Calculated properties

r2SCAN meta-GGA gives an additional copper atom in the amorphous Ge2As3Se5 matrix (charge state q = 0, arithmetic mean over cells) (remark: not checked against measurements; a learned potential made the glass; charge or spin leaves the guest in some cells; the guest binds to a flaw of the glass in some cells) a migration energy barrier to a distance of 10 Å, referenced to the lowest site of 0.89 eV.